Formula  Space group  Case  Functional  Remark  Result
Ag3Ge5As2P4  I-42m  -  Meep, on r²SCAN with the gap of HSE06  -  WGP ER (λ = 365 nm) 63.4 dB; wire-grid transmission for the passed polarisation at 365 nm 58 %
delafossite CuRhO2  R-3m, rhombohedral  gap: HSE06, wavelength: 365, period: 100, width: 30, height: 150  Meep, on r²SCAN with the gap of HSE06  -  WGP ER (λ = 365 nm) 15.4 dB; wire-grid transmission for the passed polarisation at 365 nm 74 %
W2CoNi4 intermetallic  C2/m, monoclinic  gap: HSE06, wavelength: 365, period: 100, width: 30, height: 150  Meep, on r²SCAN  -  WGP ER (λ = 365 nm) 39.7 dB; wire-grid transmission for the passed polarisation at 365 nm 67 %
LiIn3AlGeSb3  Cm  gap: G0W0, wavelength: 365, period: 100, width: 30, height: 150  Meep, on r²SCAN with the gap of G₀W₀@r²SCAN  -  WGP ER (λ = 365 nm) 63.6 dB; wire-grid transmission for the passed polarisation at 365 nm 57 %
Rh3IrW2O12 (rhodium iridium tungsten oxide)  Cmm2, orthorhombic  -  Meep, on r²SCAN+U with the gap of HSE06  -  WGP ER (λ = 365 nm) 24.2 dB; wire-grid transmission for the passed polarisation at 365 nm 66 %
Hf3TiNi4Ge4 (hafnium titanium nickel germanide)  P-43m, cubic  -  Meep, on r²SCAN with the gap of HSE06  a lower bound  WGP ER (λ = 365 nm) 67.6 dB
YZnGa intermetallic  P6_3mc, hexagonal  gap: HSE06, wavelength: 365, period: 100, width: 30, height: 150  Meep, on r²SCAN  -  WGP ER (λ = 365 nm) 28.4 dB; wire-grid transmission for the passed polarisation at 365 nm 65 %
Cu2MgO4 (copper magnesium oxide)  Pca2_1, orthorhombic  -  Meep, on r²SCAN with the gap of HSE06  -  WGP ER (λ = 365 nm) 23.6 dB; wire-grid transmission for the passed polarisation at 365 nm 68 %
Ir2WO6 (iridium tungsten oxide)  P321, trigonal  -  Meep, on r²SCAN+U with the gap of HSE06  -  WGP ER (λ = 365 nm) 29.3 dB; wire-grid transmission for the passed polarisation at 365 nm 65 %
Sr5Hf2Ta11Fe8Ru4Sb13S5  P-4m2, tetragonal  gap: HSE06, wavelength: 365, period: 100, width: 30, height: 150  Meep, on r²SCAN  -  WGP ER (λ = 365 nm) 33.2 dB; wire-grid transmission for the passed polarisation at 365 nm 64 %
Hf3CoRh2Bi3 intermetallic  Imm2, orthorhombic  gap: G0W0, wavelength: 365, period: 100, width: 30, height: 150  Meep, on r²SCAN with the gap of G₀W₀@r²SCAN  -  WGP ER (λ = 365 nm) 51.7 dB; wire-grid transmission for the passed polarisation at 365 nm 59 %
GeSiTe  Cmcm, orthorhombic  -  Meep, on r²SCAN+D4  -  WGP ER (λ = 365 nm) 31.6 dB; wire-grid transmission for the passed polarisation at 365 nm 60 %